Calculated properties

At the RPBE level, Ga2O3 (C2/m) (β-gallia-type structure, axes b < c < a, β = 104°, in uniaxial strain normal to (100), lateral lattice held) (remark: not checked against measurements; in r2SCAN an instability sets in before the peak) shows an ideal strength under uniaxial strain (first maximum of the true stress) of 8.99 GPa and a nominal tensile strain at the stress maximum of 7.5 %.
According to HSE06 on r²SCAN geometries, Si3N4 (P63/m) (β-Si3N4-type structure, in uniaxial strain normal to (0001), lateral lattice held) (remark: not checked against measurements) has an ideal strength under uniaxial strain (estimated at the r2SCAN peak strain) of 65.6 GPa.
According to DFT-PBEsol, WSi2 (I4/mmm) (C11b structure, in uniaxial strain normal to (100), lateral lattice held) (remark: not checked against measurements; in r2SCAN an instability sets in before the peak) has an ideal strength under uniaxial strain (first maximum of the true stress) of 43.8 GPa and a nominal tensile strain at the stress maximum of 21 %.
At the DFT-PBEsol level, tetragonal MoSi2 (I4/mmm) (C11b phase, strained along the (001) normal, no lateral cell relaxation) (remark: not checked against measurements; in r2SCAN an instability sets in before the peak) shows an ideal strength under uniaxial strain (first maximum of the true stress) of 37.3 GPa and a nominal tensile strain at the stress maximum of 18 %.
According to DFT-PBEsol, cubic TiN (Fm-3m) (one-dimensional strain normal to (100), laterally clamped) (remark: not checked against measurements; in r2SCAN an instability sets in before the peak) has an ideal strength under uniaxial strain (first maximum of the true stress) of 38.7 GPa and a nominal tensile strain at the stress maximum of 15 %.
According to RPBE, cubic CoSi2 (Fm-3m) (fluorite-type structure, in uniaxial strain normal to (110), lateral lattice held) (remark: not checked against measurements; in r2SCAN an instability sets in before the peak) has an ideal strength under uniaxial strain (first maximum of the true stress) of 27.8 GPa and a nominal tensile strain at the stress maximum of 24 %.
At the RPBE level, hexagonal TaN (P-6m2) (WC-type, uniaxial strain perpendicular to (10-10), lateral lattice parameters fixed) (remark: not checked against measurements) shows an ideal strength under uniaxial strain (first maximum of the true stress) of 56.7 GPa and a nominal tensile strain at the stress maximum of 18 %.
At the DFT (r2SCAN) level, cubic InP (F-43m) (one-dimensional strain normal to (111), laterally clamped) (remark: not checked against measurements) shows an ideal strength under uniaxial strain (first maximum of the true stress) of 12.0 GPa, a nominal tensile strain at the stress maximum of 15 % and an ideal strength divided by the uniaxial-strain modulus of 0.093.
At the DFT-PBEsol level, trigonal SiO2 (P3_121) (α-quartz phase, strained along the (11-20) normal, zero transverse strain) (remark: not checked against measurements; the crystal gives way abruptly) shows an ideal strength under uniaxial strain (first maximum of the true stress) of 40.6 GPa and a nominal tensile strain at the stress maximum of 30.8 %.